First-principles data

1. Au5Sn (R32), Ga substituting for Au (next to 10 Au and 2 Sn), 2.5% Ga: PBEsol near-Fermi-level density of states (DOS, window half-width ≈ 0.4 eV) 0.256 states/eV per atom
2. Ga6In2Se7S (P3m1), arsenic at the selenium position (As_Se) (site 3 of 7), substitution level 1/21: PBEsol+D3(BJ) (remark: doubtful) net spin magnetic moment per cell 0.119 μB, maximum site-projected spin moment 0.047 μB
3. GaSF (Pnnm), atomically thin sheet, 1-layer-thick film: rVV10 cleavage energy E_cl 0.4 J/m²
4. RuBiF6 (R-3): r²SCAN+D3(BJ)-ATM maximum site-projected spin moment 0.733 μB